Q: What does r2SCAN give for LaMnFeGe2 (I-4m2, no. 119)?
A: The states at the Fermi level is 0.20 per eV per atom.

Task: estimate the r2SCAN result for MgAg4In (C2/m, no. 12).
Answer: states at the Fermi level 0.25 per eV per atom

Q: What does r2SCAN+rVV10 give for Ca4Pt (Cmce, no. 64)?
A: The states at the Fermi level is 0.60 per eV per atom.

Task: estimate the r2SCAN result for Nb3GeB (Cmcm).
Answer: states at the Fermi level 0.31 per eV per atom

Q: What does r2SCAN give for SrNi2Zn2 (Fddd, no. 70)?
A: The states at the Fermi level is 0.44 per eV per atom.

Q: What does r2SCAN give for Ti2FeCoRh2Al2 (P-4m2, no. 115)?
A: The states at the Fermi level is 0.17 per eV per atom.

Q: What does r2SCAN give for Sr2MgPt3Al4 (P-4m2, no. 115)?
A: The states at the Fermi level is 0.57 per eV per atom.

Task: estimate the r2SCAN result for Ba2PdAg3In4 (P-4m2).
Answer: states at the Fermi level 0.57 per eV per atom

Q: What does r2SCAN give for Ta8Au (I4/mmm, no. 139)?
A: The states at the Fermi level is 0.69 per eV per atom.

Q: What does r2SCAN give for SrZn6Al4 (P-6m2, no. 187)?
A: The states at the Fermi level is 0.28 per eV per atom.

Task: estimate the r2SCAN result for BiSc4TeSe2 (P2/m, no. 10).
Answer: states at the Fermi level 0.52 per eV per atom

Task: estimate the r2SCAN result for BaAgGe (Imm2, no. 44).
Answer: states at the Fermi level 0.17 per eV per atom

Q: What does r2SCAN give for Ti2MoRh (P4/mmm, no. 123)?
A: The states at the Fermi level is 0.61 per eV per atom.

Q: What does r2SCAN give for Sc2PtGe (P21/m)?
A: The states at the Fermi level is 0.12 per eV per atom.

Q: What does r2SCAN give for TiVW14 (Cmmm, no. 65)?
A: The states at the Fermi level is 0.35 per eV per atom.

Q: What does r2SCAN give for Co3Rh5 (Cmmm)?
A: The states at the Fermi level is 0.97 per eV per atom.

Task: estimate the r2SCAN result for Ni5Rh5Pt2 (C2/m).
Answer: states at the Fermi level 1.02 per eV per atom

Q: What does r2SCAN give for BaAu4In6 (P-6m2, no. 187)?
A: The states at the Fermi level is 0.34 per eV per atom.

Task: estimate the r2SCAN result for Nb10Sn3Ge3 (Fmm2, no. 42).
Answer: states at the Fermi level 0.49 per eV per atom

Q: What does r2SCAN give for Ce2PaO6 (P-3m1, no. 164)?
A: The states at the Fermi level is 0.61 per eV per atom.

Task: estimate the r2SCAN result for SrPd7Sb2P2 (C2/m).
Answer: states at the Fermi level 0.44 per eV per atom

Q: What does r2SCAN give for NbCrGaC (P-6m2)?
A: The states at the Fermi level is 0.40 per eV per atom.

Task: estimate the r2SCAN result for Ca2AgZn3Ge4 (P-4m2).
Answer: states at the Fermi level 0.25 per eV per atom

Task: estimate the r2SCAN result for LaPt2Al3 (P6/mmm, no. 191).
Answer: states at the Fermi level 0.49 per eV per atom